Relaxed structures from a DFT study of interstitial H near the interface of amorphous HfO2 on monolayer MoS2

They can include metastable forms and reference structures, such as a clean host or a free molecule. Learned potentials proposed many of the starting structures, and made any amorphous part.

A periodic cell (H9Hf46Mo16O96S32, net moment 1 μB), relaxed in r2SCAN+rVV10:
199
Lattice="12.6898 0 0 0 10.9897 0 0 0 19.6023" pbc="T T T"
S 1.379 1.434 1.537
S 4.525 1.44 1.541
S 7.695 1.437 1.503
S 10.902 1.443 1.53
S 6.109 4.176 1.521
S 9.312 4.162 1.512
S 12.492 4.165 1.522
S 1.385 6.923 1.516
S 7.698 6.923 1.493
S 10.899 6.909 1.475
S 2.971 9.691 1.526
S 6.113 9.692 1.542
S 9.309 9.706 1.498
S 12.504 9.685 1.482
S 2.952 4.176 1.563
S 4.518 6.943 1.552
Mo 9.297 6.012 3.039
Mo 7.712 8.758 3.049
Mo 10.909 8.752 3.018
Mo 2.951 0.52 3.105
Mo 6.123 0.526 3.09
Mo 9.291 0.529 3.06
Mo 12.479 0.504 3.076
Mo 1.368 3.257 3.111
Mo 4.543 3.265 3.105
Mo 7.712 3.268 3.061
Mo 10.896 3.272 3.088
Mo 2.956 6.013 3.104
Mo 6.126 6.016 3.071
Mo 12.48 6.009 3.062
Mo 1.38 8.756 3.063
Mo 4.543 8.767 3.1
S 1.343 1.412 4.649
S 7.712 1.445 4.631
S 10.865 1.422 4.632
S 6.145 4.192 4.634
S 9.294 4.198 4.621
S 12.469 4.201 4.646
S 1.364 6.932 4.639
S 7.725 6.935 4.608
S 10.873 6.931 4.58
S 9.318 9.648 4.559
S 12.478 9.644 4.595
S 6.148 9.674 4.647
S 4.542 1.433 4.664
S 2.965 4.182 4.674
S 4.557 6.93 4.651
S 2.947 9.667 4.651
H 8.99 10.114 6.668
H 11.24 7.417 6.993
H 9.005 3.401 7.147
O 2.457 2.01 7.221
O 12.051 2.566 7.334
O 11.882 10.649 7.271
O 9.125 10.791 7.34
H 6.271 5.422 7.408
O 12.122 7.494 7.378
Hf 10.712 1.185 7.537
O 6.674 6.3 7.534
O 1.566 4.745 7.61
O 3.611 6.618 7.599
O 5.301 3.864 7.761
O 4.278 9.775 7.82
O 8.931 2.807 7.914
O 1.88 9.755 7.969
Hf 3.571 4.726 8.245
Hf 3.068 0.493 8.319
O 5.134 1.077 8.255
Hf 1.023 2.835 8.346
O 11.006 4.964 8.354
Hf 12.636 9.271 8.417
O 7.529 8.971 8.455
Hf 6.557 2.581 8.645
Hf 0.084 5.804 8.572
Hf 3.235 8.196 8.646
Hf 5.946 10.202 8.845
O 1.28 7.488 9.071
O 7.467 0.669 9.233
Hf 7.17 7.038 9.246
O 1.013 1.093 9.304
O 10.443 0.707 9.432
O 9.083 6.414 9.401
O 10.673 8.838 9.394
Hf 9.068 10.054 9.387
O 7.438 4.395 9.544
O 2.969 3.186 9.559
Hf 9.575 4.383 9.604
O 5.264 8.067 9.578
O 0.603 4.243 9.935
O 3.65 5.567 10.124
O 3.138 0.152 10.322
O 12.158 6.528 10.437
O 0.426 9.676 10.367
O 5.915 2.534 10.511
O 11.102 3.185 10.576
O 3.034 8.27 10.791
O 8.404 8.531 10.818
O 5.765 10.565 10.781
Hf 10.178 7.341 10.915
O 8.532 2.649 10.991
O 6.482 6.22 11.083
Hf 1.134 0.497 11.2
Hf 0.86 7.899 11.192
Hf 10.284 1.559 11.307
Hf 4.591 6.931 11.318
O 8.843 10.923 11.296
Hf 7.077 1.064 11.415
Hf 2.865 4.005 11.405
O 10.221 5.33 11.375
Hf 6.81 4.162 11.541
Hf 12.164 4.671 11.643
Hf 4.007 10.16 11.855
O 1.474 5.479 11.96
O 1.762 2.292 12.083
O 11.617 8.252 12.094
O 12.012 0.756 12.195
O 4.832 4.301 12.235
O 5.233 8.585 12.477
O 2.048 10.235 12.507
Hf 8.208 9.292 12.734
O 6.818 2.442 13.027
O 8.168 4.677 13.025
O 9.224 7.389 12.958
O 4.504 0.596 13.059
O 1.462 7.889 13.073
O 3.729 6.561 13.167
O 7.111 10.889 13.174
O 9.765 1.699 13.282
O 12.291 3.569 13.368
O 9.896 9.849 13.514
O 2.747 4.036 13.656
O 12.174 6.143 13.673
Hf 1.749 6.069 14.003
Hf 10.991 8.012 14.008
Hf 11.14 0.387 14.144
Hf 1.316 2.586 14.14
O 6.011 5.956 14.181
Hf 8.506 3.019 14.275
Hf 5.024 7.76 14.339
Hf 5.873 0.895 14.439
Hf 4.61 4.486 14.42
Hf 8.048 6.284 14.389
O 7.176 8.319 14.383
Hf 1.577 9.458 14.406
O 12.227 9.648 14.508
O 1.723 0.541 14.681
O 3.542 9.092 14.85
O 4.772 2.525 15.109
O 10.011 6.201 15.144
Hf 11.548 4.753 15.173
O 12.434 1.745 15.339
O 0.918 4.548 15.326
O 10.171 3.262 15.442
O 1.338 7.515 15.436
O 7.506 1.789 15.536
O 7.815 4.532 15.511
O 3.41 5.808 15.488
H 11.85 7.426 15.719
O 5.72 10.309 15.667
O 10.151 0.539 15.829
O 9.714 8.782 15.918
O 2.255 2.601 16.105
O 5.265 7.808 16.356
O 7.837 6.921 16.468
O 5.289 4.511 16.596
Hf 7.135 8.907 16.562
Hf 1.282 0.721 16.725
O 12.032 6.354 16.651
O 1.638 9.678 16.666
Hf 3.928 9.522 16.847
Hf 11.222 2.066 17.048
Hf 4.232 2.469 17.082
Hf 10.139 7.156 17.081
O 11.827 4.024 17.164
O 3.353 0.531 17.284
Hf 1.22 3.985 17.299
Hf 7.198 5.077 17.329
Hf 0.887 7.745 17.307
O 8.049 10.551 17.267
O 12.06 0.132 17.418
Hf 10.222 10.206 17.388
Hf 7.735 1.577 17.511
Hf 3.816 5.973 17.451
O 3.073 7.924 17.805
O 5.794 1.599 17.919
O 1.677 5.917 17.886
O 11.588 8.498 17.862
O 0.576 2.204 18.028
O 3.259 3.987 18.054
O 5.68 9.4 18.137
O 9.74 1.294 18.213
O 7.826 3.456 18.166
O 9.189 5.672 18.193
O 8.927 8.478 18.283
O 5.682 6.122 18.516
H 9.598 4.892 18.587
H 5.902 10.238 18.567
H 5.84 6.982 18.927
H 8.761 8.246 19.202

A periodic cell (H9Hf46Mo16O96S32, charge +1), relaxed in r2SCAN+rVV10:
199
Lattice="12.6898 0 0 0 10.9897 0 0 0 19.6023" pbc="T T T"
S 1.346 1.448 1.537
S 4.495 1.455 1.541
S 7.665 1.45 1.507
S 10.868 1.459 1.537
S 6.081 4.188 1.524
S 9.28 4.175 1.521
S 12.457 4.179 1.524
S 1.35 6.94 1.511
S 7.669 6.94 1.496
S 10.863 6.923 1.48
S 2.939 9.708 1.524
S 6.082 9.707 1.544
S 9.272 9.72 1.506
S 12.468 9.703 1.484
S 2.92 4.188 1.56
S 4.488 6.959 1.55
Mo 9.264 6.027 3.045
Mo 10.876 8.767 3.021
Mo 2.919 0.535 3.104
Mo 6.091 0.54 3.092
Mo 9.259 0.543 3.066
Mo 12.446 0.519 3.079
Mo 1.337 3.273 3.11
Mo 4.511 3.279 3.104
Mo 7.68 3.281 3.067
Mo 10.864 3.287 3.094
Mo 2.924 6.027 3.097
Mo 6.095 6.03 3.072
Mo 12.448 6.024 3.061
Mo 1.348 8.772 3.06
Mo 4.51 8.783 3.098
Mo 7.677 8.772 3.054
S 1.313 1.428 4.648
S 10.834 1.436 4.638
S 7.678 1.458 4.637
S 6.111 4.207 4.636
S 9.262 4.212 4.628
S 12.44 4.218 4.647
S 1.335 6.947 4.634
S 4.522 6.944 4.647
S 7.69 6.949 4.612
S 10.843 6.945 4.583
S 2.914 9.682 4.649
S 6.112 9.689 4.649
S 9.285 9.662 4.564
S 12.448 9.658 4.595
S 4.508 1.448 4.663
S 2.933 4.199 4.67
H 8.983 10.119 6.671
H 11.274 7.437 6.939
H 8.993 3.4 7.137
O 2.46 2.03 7.218
O 12.034 2.579 7.329
O 11.873 10.666 7.264
O 9.118 10.791 7.35
H 6.261 5.424 7.398
O 12.138 7.515 7.364
Hf 10.697 1.196 7.533
O 6.667 6.299 7.533
O 1.567 4.76 7.605
O 3.609 6.623 7.621
O 5.297 3.871 7.769
O 4.277 9.79 7.82
O 8.927 2.815 7.912
O 1.877 9.776 7.969
Hf 3.07 0.515 8.316
O 5.137 1.086 8.255
Hf 1.01 2.849 8.326
Hf 3.568 4.729 8.254
O 11.009 4.99 8.349
Hf 12.633 9.293 8.402
O 7.532 8.97 8.467
Hf 6.557 2.588 8.639
Hf 0.09 5.827 8.56
Hf 3.228 8.216 8.637
Hf 5.949 10.208 8.839
O 1.276 7.511 9.08
O 7.468 0.67 9.243
Hf 7.17 7.036 9.238
O 1.004 1.112 9.296
O 10.436 0.711 9.434
O 9.083 6.42 9.399
O 10.676 8.836 9.396
Hf 9.071 10.055 9.39
O 7.445 4.396 9.543
O 2.965 3.188 9.568
Hf 9.581 4.39 9.586
O 5.265 8.075 9.576
O 0.587 4.254 9.906
O 3.662 5.556 10.147
O 3.128 0.172 10.324
O 0.41 9.7 10.362
O 5.921 2.537 10.509
O 12.177 6.54 10.451
O 11.101 3.181 10.561
O 3.033 8.289 10.784
O 8.413 8.527 10.836
O 5.751 10.57 10.777
Hf 10.182 7.343 10.904
O 8.531 2.65 11.01
O 6.481 6.217 11.083
Hf 1.132 0.514 11.184
Hf 0.86 7.939 11.186
Hf 10.28 1.561 11.307
Hf 4.602 6.954 11.296
O 8.845 10.92 11.307
Hf 7.076 1.059 11.408
Hf 2.909 3.989 11.417
O 10.23 5.332 11.364
Hf 6.824 4.158 11.537
Hf 12.173 4.665 11.601
Hf 3.999 10.166 11.845
O 1.482 5.428 11.98
O 1.761 2.297 12.092
O 11.604 8.268 12.107
O 12.015 0.761 12.201
O 4.856 4.262 12.263
O 5.22 8.591 12.495
O 2.028 10.226 12.496
Hf 8.211 9.29 12.743
O 6.815 2.423 13.033
O 8.175 4.671 13.031
O 9.243 7.383 12.98
O 4.47 0.586 13.08
O 3.741 6.542 13.143
O 1.481 7.875 13.072
O 7.092 10.873 13.167
O 9.77 1.681 13.293
O 12.272 3.578 13.357
O 9.902 9.831 13.528
O 2.766 4.026 13.677
O 12.178 6.176 13.694
Hf 1.792 6.058 13.975
Hf 11 7.969 14.007
Hf 11.149 0.359 14.13
Hf 1.315 2.588 14.132
O 6.017 5.958 14.192
Hf 8.491 2.996 14.268
Hf 5.01 7.744 14.341
Hf 5.861 0.879 14.435
Hf 4.629 4.473 14.426
Hf 8.052 6.273 14.396
O 7.181 8.315 14.41
Hf 1.577 9.466 14.389
O 12.233 9.594 14.521
O 1.704 0.539 14.68
O 3.51 9.046 14.872
O 4.778 2.515 15.122
Hf 11.531 4.691 15.11
O 10.013 6.16 15.155
O 12.431 1.767 15.341
O 0.914 4.562 15.307
O 7.501 1.764 15.534
O 10.148 3.225 15.453
O 7.808 4.524 15.509
O 3.425 5.844 15.473
O 1.263 7.524 15.457
H 0.002 6.855 15.712
O 5.676 10.282 15.659
O 10.184 0.516 15.825
O 9.987 8.694 15.896
O 2.253 2.609 16.105
O 12.053 6.485 16.413
O 5.238 7.782 16.378
O 7.877 6.934 16.491
O 5.29 4.517 16.593
Hf 7.071 8.88 16.579
Hf 1.285 0.745 16.726
O 1.665 9.691 16.681
Hf 3.921 9.545 16.852
Hf 11.213 2.081 17.04
Hf 4.24 2.478 17.09
O 11.805 4.085 17.122
Hf 10.18 7.101 17.118
O 8.084 10.495 17.16
O 3.349 0.55 17.287
Hf 1.216 4.007 17.28
Hf 7.217 5.057 17.334
O 12.088 0.115 17.416
Hf 3.834 5.989 17.446
Hf 0.963 7.828 17.414
Hf 10.273 10.188 17.374
Hf 7.741 1.53 17.501
O 5.799 1.575 17.908
O 1.662 5.946 17.852
O 3.089 7.95 17.858
O 11.693 8.4 17.948
O 0.532 2.238 18.002
O 3.249 4.012 18.034
O 7.855 3.416 18.12
O 5.665 9.428 18.141
O 9.748 1.239 18.197
O 9.183 5.65 18.225
O 9.036 8.494 18.269
O 5.693 6.075 18.517
H 5.871 10.273 18.568
H 9.555 4.878 18.67
H 5.858 6.844 19.077
H 8.924 8.314 19.209

A periodic cell (H9Hf46Mo16O96S32, charge -1), relaxed in r2SCAN+rVV10:
199
Lattice="12.6898 0 0 0 10.9897 0 0 0 19.6023" pbc="T T T"
S 1.414 1.367 1.536
S 4.556 1.374 1.543
S 7.724 1.373 1.498
S 10.936 1.374 1.522
S 6.134 4.114 1.521
S 9.341 4.1 1.497
S 12.527 4.102 1.516
S 7.723 6.849 1.501
S 10.931 6.846 1.468
S 1.42 6.857 1.518
S 3.005 9.624 1.53
S 6.146 9.621 1.542
S 9.344 9.639 1.485
S 12.539 9.617 1.48
S 2.985 4.111 1.566
S 4.547 6.877 1.56
Mo 9.332 5.945 3.034
Mo 7.748 8.693 3.046
Mo 10.94 8.688 3.013
Mo 12.512 0.439 3.073
Mo 2.983 0.453 3.108
Mo 6.155 0.459 3.088
Mo 9.325 0.462 3.052
Mo 1.4 3.191 3.11
Mo 4.575 3.199 3.108
Mo 7.744 3.206 3.054
Mo 10.926 3.208 3.075
Mo 2.986 5.947 3.11
Mo 6.154 5.948 3.078
Mo 12.512 5.945 3.058
Mo 1.412 8.69 3.065
Mo 4.576 8.701 3.105
S 1.373 1.347 4.649
S 7.747 1.382 4.623
S 10.896 1.361 4.622
S 6.179 4.123 4.637
S 9.328 4.131 4.613
S 12.496 4.135 4.639
S 1.391 6.866 4.642
S 7.761 6.869 4.606
S 10.904 6.865 4.576
S 6.186 9.609 4.647
S 9.352 9.586 4.557
S 12.507 9.581 4.594
S 4.576 1.364 4.665
S 2.994 4.114 4.676
S 4.587 6.864 4.657
S 2.978 9.601 4.654
H 9.012 10.108 6.662
H 11.217 7.418 7.016
H 9.005 3.394 7.141
O 2.48 2.014 7.216
O 12.069 2.561 7.324
O 11.901 10.646 7.26
O 9.142 10.793 7.328
H 6.28 5.42 7.421
O 12.114 7.49 7.364
Hf 10.731 1.178 7.536
O 6.683 6.299 7.535
O 1.585 4.741 7.599
O 3.634 6.612 7.597
O 5.315 3.861 7.769
O 4.298 9.779 7.801
O 8.931 2.802 7.909
O 1.896 9.756 7.943
Hf 3.085 0.49 8.312
O 5.153 1.076 8.256
Hf 1.041 2.831 8.345
Hf 3.586 4.722 8.255
O 10.999 4.96 8.324
O 7.542 8.974 8.44
Hf 12.653 9.263 8.408
Hf 0.083 5.792 8.55
Hf 3.248 8.201 8.625
Hf 6.574 2.577 8.659
Hf 5.96 10.198 8.847
O 1.292 7.481 9.03
O 7.487 0.664 9.233
Hf 7.177 7.041 9.25
O 1.03 1.09 9.299
O 10.457 0.706 9.427
O 9.09 6.417 9.381
O 10.684 8.845 9.371
Hf 9.075 10.059 9.384
O 2.974 3.192 9.564
O 7.442 4.4 9.552
Hf 9.579 4.381 9.594
O 5.282 8.084 9.564
O 0.594 4.233 9.91
O 3.675 5.56 10.13
O 3.162 0.153 10.305
O 0.462 9.668 10.346
O 12.166 6.521 10.399
O 5.931 2.526 10.521
O 11.102 3.182 10.546
O 3.041 8.27 10.753
O 8.411 8.536 10.8
O 5.798 10.563 10.784
Hf 10.19 7.34 10.888
O 8.54 2.647 10.98
O 6.479 6.223 11.085
Hf 1.139 0.494 11.202
Hf 0.886 7.875 11.164
Hf 10.3 1.561 11.307
Hf 4.592 6.956 11.315
O 8.873 10.921 11.303
Hf 7.1 1.064 11.432
Hf 2.885 4.006 11.42
O 10.23 5.328 11.353
Hf 6.816 4.16 11.556
Hf 12.168 4.654 11.631
O 1.471 5.493 11.933
Hf 4.03 10.193 11.862
O 11.659 8.254 12.03
O 1.807 2.28 12.074
O 12.016 0.764 12.181
O 4.838 4.256 12.251
O 5.202 8.599 12.474
O 2.082 10.257 12.497
Hf 8.221 9.281 12.739
O 9.267 7.389 12.91
O 4.56 0.623 13.048
O 6.858 2.447 13.038
O 8.184 4.684 13.023
O 1.495 7.899 13.043
O 3.741 6.543 13.144
O 7.145 10.896 13.187
O 9.771 1.715 13.282
O 12.343 3.554 13.307
O 9.889 9.811 13.584
O 2.722 4.062 13.662
O 12.175 6.154 13.694
Hf 11.058 7.989 13.944
Hf 1.735 6.08 13.989
Hf 1.301 2.594 14.129
Hf 11.116 0.397 14.169
O 6.01 5.946 14.166
Hf 8.535 3.051 14.296
Hf 5.043 7.762 14.349
O 7.158 8.293 14.299
O 12.273 9.719 14.323
Hf 4.593 4.509 14.427
Hf 8.043 6.313 14.374
Hf 1.588 9.478 14.396
Hf 5.912 0.92 14.456
O 1.753 0.562 14.672
O 3.561 9.108 14.847
O 4.774 2.539 15.101
O 10.012 6.351 15.117
O 12.427 1.722 15.328
O 0.878 4.595 15.349
Hf 11.525 4.903 15.34
O 10.214 3.346 15.432
O 1.225 7.519 15.393
O 7.834 4.558 15.516
O 3.394 5.873 15.464
O 7.527 1.823 15.57
O 5.796 10.352 15.699
H 11.45 8.193 15.77
O 10.12 0.566 15.862
O 2.237 2.636 16.089
O 9.274 9.027 16.126
O 7.776 6.942 16.413
O 5.269 7.845 16.359
O 5.265 4.551 16.566
O 1.557 9.681 16.62
Hf 1.263 0.72 16.714
Hf 7.175 8.979 16.656
O 11.906 6.339 16.865
Hf 3.91 9.524 16.856
Hf 10.08 7.326 17.041
Hf 11.238 2.082 17.053
Hf 4.195 2.504 17.066
O 11.842 3.994 17.231
Hf 0.668 7.723 17.236
O 3.328 0.541 17.267
Hf 1.223 4.004 17.314
Hf 7.177 5.138 17.32
Hf 3.776 6.045 17.432
O 12.02 0.171 17.453
Hf 10.097 10.327 17.511
Hf 7.688 1.676 17.565
O 7.955 10.66 17.604
O 1.645 5.964 17.844
O 3.05 7.962 17.792
O 5.739 1.677 17.941
O 0.624 2.199 18.042
O 3.246 4.035 18.049
O 11.389 8.623 17.99
O 9.219 5.688 18.062
O 9.723 1.438 18.23
O 5.608 9.439 18.18
O 7.739 3.541 18.254
H 9.702 4.924 18.395
O 8.677 8.385 18.373
O 5.654 6.176 18.509
H 5.847 10.283 18.59
H 5.802 7.069 18.85
H 8.475 7.981 19.223

A periodic cell (H9Hf46Mo16O96S32, charge +1), relaxed in r2SCAN+rVV10:
199
Lattice="12.6898 0 0 0 10.9897 0 0 0 19.6023" pbc="T T T"
S 1.339 1.457 1.536
S 4.488 1.463 1.54
S 7.659 1.459 1.506
S 10.861 1.467 1.536
S 6.075 4.197 1.524
S 9.274 4.184 1.522
S 12.45 4.188 1.523
S 1.342 6.95 1.508
S 7.662 6.948 1.496
S 10.855 6.931 1.48
S 2.933 9.717 1.523
S 6.077 9.716 1.542
S 9.267 9.729 1.504
S 12.462 9.712 1.484
S 2.913 4.197 1.558
S 4.482 6.969 1.55
Mo 9.257 6.035 3.046
Mo 10.87 8.775 3.02
Mo 2.912 0.544 3.102
Mo 6.084 0.548 3.091
Mo 12.439 0.528 3.079
Mo 9.252 0.552 3.065
Mo 1.33 3.282 3.109
Mo 4.505 3.288 3.103
Mo 7.673 3.29 3.067
Mo 10.857 3.295 3.094
Mo 2.917 6.036 3.095
Mo 6.088 6.038 3.073
Mo 12.441 6.033 3.059
Mo 1.341 8.781 3.059
Mo 4.504 8.793 3.097
Mo 7.671 8.78 3.052
S 1.307 1.437 4.647
S 10.827 1.444 4.638
S 7.672 1.466 4.636
S 6.103 4.215 4.636
S 9.255 4.22 4.629
S 12.434 4.227 4.646
S 1.328 6.955 4.632
S 4.514 6.953 4.646
S 7.683 6.958 4.612
S 10.836 6.954 4.583
S 2.908 9.691 4.648
S 6.107 9.698 4.648
S 9.279 9.67 4.563
S 12.442 9.666 4.594
S 4.502 1.456 4.662
S 2.927 4.208 4.668
H 8.99 10.119 6.677
H 11.273 7.44 6.934
H 8.997 3.402 7.143
O 2.469 2.041 7.21
O 12.03 2.584 7.319
O 11.87 10.671 7.258
H 6.273 5.424 7.406
O 12.136 7.521 7.36
O 9.121 10.791 7.356
Hf 10.694 1.2 7.539
O 6.683 6.297 7.54
O 1.574 4.77 7.606
O 3.615 6.624 7.642
O 5.306 3.873 7.779
O 4.282 9.802 7.817
O 8.931 2.815 7.916
O 1.879 9.792 7.965
Hf 3.08 0.531 8.313
O 5.149 1.091 8.257
Hf 1.008 2.858 8.31
Hf 3.576 4.726 8.264
O 11.006 5.001 8.345
Hf 12.632 9.299 8.393
O 7.544 8.969 8.473
Hf 6.57 2.589 8.645
Hf 0.092 5.833 8.562
Hf 3.224 8.233 8.628
Hf 5.959 10.208 8.836
O 1.271 7.528 9.076
Hf 7.185 7.034 9.246
O 7.478 0.668 9.251
O 1.002 1.124 9.287
O 10.444 0.71 9.441
O 9.094 6.423 9.416
O 10.686 8.833 9.405
Hf 9.081 10.051 9.399
O 2.965 3.176 9.569
O 7.459 4.396 9.552
Hf 9.592 4.394 9.591
O 5.278 8.086 9.569
O 0.561 4.248 9.878
O 3.7 5.526 10.165
O 3.128 0.189 10.322
O 0.402 9.718 10.354
O 5.931 2.534 10.515
O 12.198 6.539 10.467
O 11.103 3.175 10.571
O 3.037 8.298 10.763
O 8.421 8.525 10.845
O 5.754 10.57 10.775
Hf 10.198 7.343 10.925
O 8.537 2.645 11.02
O 6.485 6.215 11.091
Hf 1.13 0.528 11.171
Hf 0.856 7.967 11.186
Hf 10.285 1.556 11.319
Hf 4.611 6.974 11.276
O 8.854 10.916 11.318
Hf 7.085 1.055 11.416
Hf 2.97 3.948 11.428
O 10.247 5.33 11.371
Hf 6.843 4.152 11.549
Hf 12.189 4.652 11.598
Hf 4.007 10.178 11.84
O 1.517 5.365 11.96
O 1.774 2.288 12.099
O 11.612 8.269 12.13
O 12.024 0.759 12.215
O 4.889 4.208 12.293
O 5.2 8.595 12.505
O 2.022 10.218 12.473
Hf 8.219 9.281 12.753
O 6.839 2.411 13.044
O 8.188 4.665 13.043
O 9.246 7.378 12.988
O 4.475 0.587 13.084
O 3.764 6.51 13.11
O 1.517 7.852 13.056
O 7.092 10.86 13.17
O 9.784 1.675 13.306
O 12.297 3.596 13.372
O 9.908 9.818 13.545
O 2.792 3.998 13.691
O 12.215 6.191 13.687
Hf 1.839 6.001 13.914
Hf 10.995 7.953 14.049
Hf 11.149 0.343 14.141
Hf 1.311 2.582 14.137
O 6.022 5.948 14.198
Hf 8.512 2.999 14.286
Hf 5.004 7.724 14.345
Hf 5.872 0.867 14.446
Hf 4.656 4.449 14.445
Hf 8.049 6.273 14.405
O 7.172 8.308 14.409
Hf 1.584 9.477 14.357
O 12.246 9.565 14.542
O 1.703 0.526 14.671
O 3.485 9.011 14.882
O 4.776 2.489 15.141
Hf 11.562 4.767 15.139
O 10.007 6.177 15.152
O 12.431 1.744 15.343
O 0.944 4.583 15.317
O 10.182 3.264 15.446
O 3.448 5.857 15.449
H 0.371 7.079 15.444
O 1.304 7.483 15.433
O 7.501 1.775 15.548
O 7.809 4.521 15.521
O 5.659 10.268 15.656
O 10.165 0.534 15.822
O 9.968 8.719 15.919
O 2.237 2.585 16.109
O 12.029 6.631 16.384
O 5.224 7.774 16.384
O 7.857 6.934 16.488
O 5.281 4.507 16.591
Hf 7.057 8.88 16.592
Hf 1.251 0.718 16.725
O 1.607 9.652 16.667
Hf 3.885 9.515 16.861
Hf 11.201 2.104 17.026
Hf 4.213 2.455 17.096
O 11.816 4.124 17.13
Hf 10.186 7.115 17.135
O 8.054 10.516 17.169
O 3.313 0.521 17.295
Hf 1.212 3.998 17.287
Hf 7.2 5.067 17.339
O 12.055 0.114 17.417
Hf 3.811 5.996 17.436
Hf 0.85 7.797 17.445
Hf 10.229 10.211 17.388
Hf 7.717 1.547 17.518
O 3.049 7.929 17.848
O 5.771 1.56 17.918
O 1.613 5.94 17.863
O 0.505 2.23 17.993
O 3.235 4.014 18.024
O 11.648 8.419 18.048
O 7.814 3.428 18.148
O 5.635 9.427 18.143
O 9.731 1.273 18.188
O 9.173 5.651 18.22
O 8.981 8.508 18.266
O 5.661 6.077 18.515
H 5.832 10.281 18.557
H 9.543 4.881 18.669
H 5.818 6.848 19.073
H 8.86 8.337 19.206
